{"formula": "trigonal ordered Mg0.5Zn0.5Se", "sg": "P3m1", "case": "Cu replacing Zn (CuZn), 1/9 substitution", "xc": "r2SCAN", "calculated widest gap near the Fermi level [eV]": 1.904, "calculated gap between filled and empty levels [eV]": 0.000}
{"formula": "monoclinic ZrHf3S5Se3", "sg": "Pm", "case": "2D slab, 1L", "xc": "PBE+D3(BJ)", "hole mass (harmonic mean over directions) [m_e]": 0.198}
{"formula": "tetragonal Li4NH", "sg": "I4_1/a", "xc": "PBEsol", "static dielectric constant": 11.8}
{"formula": "(001)-oriented fcc Cu surface", "case": "14.3 Å thick film", "xc": "LDA", "density of states within about 0.2 eV of the Fermi level [states/eV per atom]": 0.284}
{"formula": "In4As3P", "sg": "P-43m", "case": "Ge substituting for As, 1 in 12", "xc": "PBE", "calculated gap between filled and empty levels [eV]": 0.000}
{"formula": "Cs2Ge2Cl3Br3", "sg": "Cm", "case": "neutral Br-on-Cl antisite (1-fold site), 30-atom cell", "xc": "PBE0@PBE", "calculated widest gap near the Fermi level [eV]": 1.874, "calculated gap between filled and empty levels [eV]": 1.874}
{"formula": "(010)-oriented orthorhombic GaIn2As2Sb surface", "sg": "Imm2", "case": "12.9 Å thick film", "xc": "PBEsol", "calculated band gap [eV]": 0.52}
{"formula": "ZrTiSi2", "sg": "Pmc21", "case": "(010) surface, 10.3 Å film", "xc": "LDA", "remark": "doubtful: it includes the strain energy of another functional's geometry", "surface energy [J/m²]": 2.65}
{"formula": "HfSSe", "case": "P substituting for S in a sheet, 14.3% P", "xc": "PBEsol", "remark": "doubtful: the moment doesn't fit the electron count, so bands are partly filled on this k-mesh", "net spin moment of the cell [μB]": 0.778, "largest spin moment on one atom [μB]": 0.071}
{"formula": "tetragonal PbPd2Lu2", "sg": "P4/mbm", "case": "neutral Lu vacancy (VLu), cell size N_atoms = 30", "xc": "r2SCAN", "density of states within about 0.4 eV of the Fermi level [states/eV per atom]": 0.468}
{"formula": "monoclinic BiSb3Se2Te4", "sg": "Cm", "case": "2D slab, 3-layer-thick film", "xc": "LDA", "remark": "doubtful", "ionization potential [eV]": 5.03}
{"formula": "tetragonal Pd3Al2", "sg": "I4/mmm", "case": "neutral O interstitial defect (O_i), Al-rich case, periodic cell with 25 atoms", "xc": "MACE-MPA-0 (machine-learned potential)", "formation energy [eV]": -0.99}
{"formula": "tetragonal AlCoRhTi", "sg": "P4mm", "xc": "vdW-DF2", "density of states within about 0.4 eV of the Fermi level [states/eV per atom]": 0.704}
{"formula": "(110)-oriented CsCl-type RbI surface", "sg": "Pm-3m", "case": "18.5 Å thick film", "xc": "r2SCAN+D4", "remark": "doubtful: it includes the strain energy of another functional's geometry", "surface energy [J/m²]": 0.18}
{"formula": "(11-20)-oriented trigonal In3PAs2 surface", "sg": "P3m1", "case": "4.3 Å thick film", "xc": "PBE", "remark": "doubtful: it includes the strain energy of another functional's geometry", "surface energy [J/m²]": 0.40}
{"formula": "Sn2ZrSe3S3", "case": "2D slab", "xc": "rSCAN", "remark": "doubtful", "electron affinity [eV]": 5.74}
{"formula": "stannite-type SnZnCu2S4", "case": "neutral interstitial S (S_i), cell size N_atoms = 32", "xc": "BLYP+D3", "calculated widest gap near the Fermi level [eV]": 0.317, "calculated gap between filled and empty levels [eV]": 0.258}
{"formula": "Ge3C", "sg": "P3m1", "case": "(11-20) surface, 3.6 Å film", "xc": "LDA", "work function [eV]": 4.32}
{"formula": "Mg3Zn2O5", "sg": "Immm", "case": "(001) surface, 7.5 Å film", "xc": "PBE0@PBE", "ionization potential [eV]": 5.90}
{"formula": "monoclinic CuMgClBr3", "sg": "Cm", "case": "2D slab, 2-layer-thick film", "xc": "r2SCAN+rVV10", "largest spin moment on one atom [μB]": 0.501}
{"formula": "hexagonal Pt3Ru5", "sg": "P-6m2", "case": "Au replacing Pt (AuPt) (next to 9 Pt and 3 Ru), 16.7% Au-doped", "xc": "PBEsol", "density of states within about 0.4 eV of the Fermi level [states/eV per atom]": 0.988}
{"formula": "(100)-oriented tetragonal TaYO4 surface", "sg": "I-4m2", "case": "6.0 Å thick film", "xc": "PBE", "ionization potential [eV]": 5.57}
{"formula": "(11-20)-oriented rhombohedral MgGaAlO4 surface", "sg": "R3m", "case": "4.8 Å thick film", "xc": "HSEsol", "calculated band gap [eV]": 4.30}
{"formula": "YPb2TaO6", "sg": "Amm2", "case": "(010) surface, 12.4 Å film", "xc": "PBE", "calculated band gap [eV]": 2.53}
{"formula": "(11-20)-oriented hexagonal TaSiC2 surface", "sg": "P6_3mc", "case": "8.0 Å thick film", "xc": "PBE", "mean distance to the nearest neighbour [Å]": 1.913, "distance between the film's outermost nuclei [Å]": 6.631, "shortest distance between two atoms [Å]": 1.814}
{"formula": "rhombohedral CdPbSeTe", "sg": "R3m", "xc": "LDA", "remark": "doubtful: it includes the strain energy of another functional's geometry", "formation energy [eV per atom]": -0.36}
{"formula": "trigonal Sn3NbS8", "sg": "P-3m1", "case": "2D slab, 1L", "xc": "vdW-DF-C09", "formation energy [eV per atom]": -0.63}
{"formula": "GeBiSbSe4", "case": "Sn replacing Sb (SnSb) in a sheet, 1/4 substitution", "xc": "LDA", "remark": "doubtful: the moment doesn't fit the electron count, so bands are partly filled on this k-mesh", "net spin moment of the cell [μB]": 0.752, "largest spin moment on one atom [μB]": 0.052}
{"formula": "monoclinic PtSSe", "sg": "P2_1/m", "case": "2D slab, 1L", "xc": "PBE+D3(BJ)", "cleavage energy [J/m²]": 0.59}
{"formula": "cubic SnTiBa2O6", "sg": "Fm-3m", "xc": "r2SCAN", "volume [Å³ per atom]": 13.4}
{"formula": "3R-WS2", "sg": "R3m", "case": "2D slab, 2-layer-thick film", "xc": "r2SCAN+D3(BJ)", "mean electron effective mass [electron masses]": 0.30}
{"formula": "orthorhombic Ti2Hf3Ta3Si8", "sg": "Pmm2", "xc": "r2SCAN", "remark": "doubtful: it includes the strain energy of another functional's geometry", "energy of mixing from Ta3Ti5Si8 and Ta3Hf5Si8 in the Pmm2 structure [meV/atom]": 6.353}